With PBEsol on r2SCAN geometries, we obtain for Sb on W's site in amorphous Ni55W45 (mean over sites) (remark: not checked against measurements; a learned potential made the glass; only 1 site gave a value; sites were chosen for an easy hop of the host's atom) an Em (hop into adjacent W vacancy) of 0.28 eV.

With RPBE on r2SCAN geometries, we obtain for W-site P in amorphous W50Si20N30 (averaged over the different sites) (remark: not checked against measurements; a learned potential made the glass; some hops don't start from their lowest state; sites were chosen for an easy hop of the host's atom) an Em (hop into adjacent W vacancy) of 0.73 eV.